DFT results

At the r2SCAN+rVV10 level, a 5-atom Pt cluster on Ru(0001) (lowest form found, unreacted with the surface) (remark: this method missed its lab check; a larger cell may hold a lower, longer shape) shows a −E_form per atom of the adsorbed cluster, relative to isolated adatoms (positive = stable) of 0.35 eV, an energy required to detach a single atom from the cluster onto the bare surface as an isolated adatom of 0.62 eV, an energy per atom above the bulk-metal reference of 0.18 eV, an E_bind per atom, free-atom reference (positive = stable) of 5.93 eV and an E_3 + E_2 − EN (adsorbed clusters, N the total number of atoms) of 0.64 eV. At the PBEsol + transition-state theory with r2SCAN vibrations level, interstitial vanadium in hexagonal vanadium silicide VSi2 (P6_222, no. 180) (remark: the same calculation in r2SCAN missed its lab check on diffusion in compounds; a lower path may exist) shows a lg D of the defect itself, ⊥ c, 300 °C, D in cm² s⁻¹ of -13.6. At the HSE06 level, the Al_Hf–F_O pair in m-HfO2 (charge +1, spin 1/2, on the O site with 3 Hf at a mean 2.08 Å, about C1 symmetry, nucleus: Hf with 6 O at 2.02 to 2.23 Å and 1 F at 2.21 Å, 2.19 Å from the atom with the most spin) (remark: a lower, rearranged state exists; the isotropic part lacks core polarization) shows a ¹⁷⁷Hf A-tensor eigenvalue of smallest magnitude of -11.5 MHz, a hafnium-177 hyperfine interaction tensor eigenvalue with the middle absolute value of -13.6 MHz and a largest-magnitude principal value of the ¹⁷⁷Hf hyperfine tensor of -14.8 MHz. According to scalar-relativistic r2SCAN, the nickel–niobium neutral-atom pair in isolation (lowest electronic state found, positive if the Nb end is positive) has a μ(R = 0.25 Å) of -1.11 D, a μ(R = 0.3 Å) of 1.59 D, a μ(R = 0.35 Å) of 0.67 D, a μ(R = 0.4 Å) of -0.55 D, a μ(R = 0.45 Å) of 2.95 D and a μ(R = 0.5 Å) of 2.25 D. According to rev-vdW-DF2, the reaction 8 Al(CH3CH(CH2)CH3)3(g) + Ta(CH3)3Cl2(g) → Al3Ta(s) + 3 Al(CH3CH(CH2)CH3)2(CH3)(g) + 2 Al(CH3CH(CH2)CH3)2Cl(g) + 14 CH3C(CH2)CH3(g) + 7 H2(g) (remark: this method missed its lab check, putting depositions too far uphill) has an electronic reaction energy ΔEr of 7.21 eV, a ΔrG at 200 °C, pi = 1 bar for every gas of -7.01 eV, a ΔrG at 300 °C, pi = 1 bar for every gas of -9.55 eV and a ΔrG at 400 °C, pi = 1 bar for every gas of -12.09 eV. At the r2SCAN level, wurtzite ZnO doped with 8.33% Ca on the cation sites ((0001) film at +1% biaxial strain, one quasi-random Zn44Ca4O48 cell, single domain) (remark: not checked against measurements) shows a stress-form piezoelectric constant (e33) of 1.61 C/m2, a stress-form piezoelectric constant (e31) of -0.56 C/m2, a stress-form piezoelectric constant (e15) of -0.42 C/m2 and an effective piezoelectric stress coefficient e31,f of a clamped film of -1.58 C/m2. According to B2GP-PLYP-D3(BJ)//ωB97X-D3(BJ), the gas-phase dissociative electron attachment e⁻ + HNsBu2 → CH3CH2CH(CH3)NH + CH3CHCH2CH3⁻ (parent molecule: di-sec-butylamine) (remark: not checked against measurements) has a thermochemical onset at 0 K of 3.58 eV. According to rev-vdW-DF2, an adlayer of EtCp on Mo(110) (1.12 nm² cell) (remark: not checked against measurements) has an adlayer formation energy per adsorbate at 0.9/nm², with gaseous CH4 and H2 as reference states of 4.51 eV, an adlayer formation energy per adsorbate at 1.8/nm², with gaseous CH4 and H2 as reference states of 4.60 eV, an adlayer formation energy per adsorbate at 2.7/nm², with gaseous CH4 and H2 as reference states of 4.68 eV and an adlayer formation energy per adsorbate at 3.6/nm², with gaseous CH4 and H2 as reference states of 5.02 eV. At the ωB97M-V//r2SCAN+rVV10 level, SiMe3Cl adsorbed on amorphous Si2N2O with 1.7 NH2, 3.4 OH and 3.4 NH per nm² (coverage 0.85 per nm², intact) (remark: not checked against measurements; one small patch, and a learned potential made the glass; the surface is metastable, as it has a lower form) shows a binding energy to the surface (negative if bound) of -0.62 eV. At the r2SCAN+rVV10 level, initially clean Al(111) after adsorption of 29.0 F atoms per nm² (0.83 nm² cell) (remark: a rebuilt layer, which a real surface needn't reach; from a provisional projection) shows an average ICOHP(F–Al) (added F bound to 2 Al, one or more of which sit over 0.6 Å above it) of -5.08 eV and an average F-Al bond order (ICOBI) for added F bonded to 2 Al (at least one of them more than 0.6 Å above the F) of 0.37. At the HSE06 on r2SCAN geometries level, a Ga atom (bonded to 5 O at 1.83 to 2.31 Å) in InGaZnO4 quenched into the amorphous state at 3 K ps⁻¹ (defect-free, quenched sample 1) (remark: such values missed their lab check; a learned potential made the glass) shows a ⁷¹Ga quadrupolar coupling constant C_Q of 16.7 MHz. At the dielectric-dependent range-separated hybrid r2SCAN level, a vacancy of B beside a vacancy of N in free-standing monolayer h-BN (remark: such values missed their lab check) shows a transition level ε(+/0) measured from the VBM of 0.92 eV, a (+1/0) charge transition level relative to the vacuum level of -6.92 eV, a transition level ε(0/-) measured from the VBM of 4.08 eV and a (0/-1) charge transition level relative to the vacuum level of -3.77 eV. At the PBEsol level, an anatase TiO2 supercell of 8 formula units with 2 Ga and 1 Mo substituting for Ti (lowest arrangement found, stress-free, space group Cm, the ideal anatase cell's axes a ≤ b) (remark: the same calculation in r2SCAN+rVV10 missed its lab check) shows a wavenumber of the soft transverse optical phonon polarised along a of 140 cm⁻¹, a soft-mode frequency along the b axis of 134 cm⁻¹, a soft-mode frequency along the c axis of 307 cm⁻¹, a relative contribution of the soft mode to the lattice dielectric constant along a of 0.10, a proportion of the ionic dielectric response along b arising from the soft phonon of 0.14 and a soft-mode fraction of the ionic dielectric constant along c of 0.31. According to a collision-limit estimate on r2SCAN-D4//PBE0-D3(BJ), the gas-phase reaction Ti(SiMe3)4 → Ti(SiMe3)3 + SiMe3 (remark: not checked against measurements) has a log10(k∞,max/s⁻¹) at 200 °C of -0.1, a log10(k∞,max/s⁻¹) at 300 °C of 3.4 and a log10(k∞,max/s⁻¹) at 400 °C of 5.9. According to scalar-relativistic r2SCAN, the carbon–vanadium neutral-atom pair in isolation (lowest electronic state found, positive if the V end is positive) has a μ(R = 0.35 Å) of 1.56 D, a μ(R = 0.4 Å) of 0.83 D, a μ(R = 0.45 Å) of 0.40 D, a μ(R = 0.5 Å) of -2.83 D, a μ(R = 0.6 Å) of -3.33 D and a μ(R = 0.7 Å) of -3.32 D. According to rev-vdW-DF2//r2SCAN+rVV10, (2,4-dimethylpentadienyl)(ethylcyclopentadienyl)ruthenium adsorbed on a full inhibitor layer of butanethiol (bound by BuSH → C4H9S* + ½ H2; 5.6 per nm²), less one molecule per cell, on bare TiN(100) (1.78 nm² cell) (remark: not checked against measurements; its electronic state is in doubt; the reference layer relaxed to a lower form) has a molecular E_ads, negative for exothermic adsorption of -0.52 eV.